1. Ru2CTe in Pmn21, +1.6% biaxial strain in the (001) plane: PET-OMAD-S (machine-learned potential) elastic strain energy 5.263 meV per atom, average in-plane normal stress (+ tensile, − compressive) 3.656 GPa
2. YNbO4 in Cmmm, at 7.5 GPa: PBEsol harmonic mean of the directional hole effective masses 2.194 m₀
3. InMgRuZr in F-43m: SevenNet-l3i5 (machine-learned potential) heat of formation -0.17 eV/atom
4. hexagonal tungsten trioxide in P6/mmm: MACE-MPA-0 (machine-learned potential) B0 163 GPa [expt.: WO3 (P21/c): bulk modulus = 27 GPa]
5. OSb2Se2 in P4/nmm: MACE-MPA-0+D3(BJ) (machine-learned potential) lowest zone-center optical phonon frequency (negative if imaginary) -91.64 1/cm
6. Na2NbO6Ta in R3: LDA heat of formation -2.94 eV/atom
7. ZrTiS3Se in P3m1, +5.4% shear strain between [1-100] and [0001]: vdW-DF-C09 calculated band gap 0.00 eV
8. scandium tantalate (ScTaO4) in P-4m2, pressurized to 2.5 GPa: LDA (remark: doubtful) CBM effective mass 0.61 m₀